| Formula | Symmetry | Case | Method | Strain energy [meV/atom] | ⟨σ_∥⟩ (tension positive) [GPa] |
|---|---|---|---|---|---|
| trigonal barium disilicide | - | ε_biax = -0.75% in the (10-10) plane | SevenNet-0 (machine-learned potential) | 0.230 | -0.190 |
| CdTe4Zn3 | P-4m2, no. 115 | ε_biax = -1.6% in the (001) plane | PBEsol+U | 2.952 | -0.973 |